Computed values

Cd3Hg2Se2Te3 in R3m
functional: PET-OMat-S (machine-learned potential)
elastic tensor component C44: 12.15 GPa
Hill-averaged Poisson ratio: 0.333

ZrSiC2 in P63mc
functional: PET-OMAD-S (machine-learned potential)
elastic tensor component C44: 27.91 GPa